Simulation summary

tetragonal AlIn (#123) (+4.5% uniaxial deformation along [001], cell otherwise fixed) was studied in PBE (remark: doubtful), where its strain energy equals 10.95 meV/atom.
A two-dimensional crystal of NbMo₂S₃Se₃ (+0.5% in-plane biaxial strain) was studied in CHGNet 0.3.0 (machine-learned potential), where its strain energy equals 0.647 meV/atom and its mean normal membrane stress (tension positive) equals 0.615 N/m.
Within r2SCAN+D3(BJ)-ATM, vacancy-ordered double perovskite cesium hexaiodostannate(IV) (-0.5% biaxial strain parallel to (110)) is found to have a strain energy of 0.183 meV/atom and a mean in-plane stress σ∥ (positive = tensile) of -0.130 GPa.
rhombohedral PbSnSTe (#160) (-1.2% biaxial strain parallel to (0001)) was studied in PBE, where its strain energy equals 1.847 meV/atom and its mean in-plane stress σ∥ (positive = tensile) equals -0.831 GPa.
Within PET-OMAD-S+D3(BJ) (machine-learned potential), SbSI (Pnma) (+3% shear strain between [010] and [100]) is found to have a strain energy of 1.511 meV/atom and a shear stress component of 0.624 GPa.
Within PBE, a sheet of BiInSe3 (+1.2% uniaxial strain in its plane, at right angles to a shortest lattice vector) is found to have a strain energy of 0.766 meV/atom and an in-plane uniaxial stress (+ tensile, − compressive) of 0.690 N/m.
rhombohedral GeSi₃C (#160) (+3.6% biaxial strain parallel to (0001)) was studied in MACE-MPA-0 (machine-learned potential), where its strain energy equals 20.36 meV/atom and its mean in-plane stress σ∥ (positive = tensile) equals 5.229 GPa.
CsSnClIBr (P4/mmm) (-1.2% uniaxial strain along [100]) was studied in PET-OMAD-S (machine-learned potential), where its strain energy equals 0.863 meV/atom and its uniaxial stress σ (positive in tension) equals -0.600 GPa.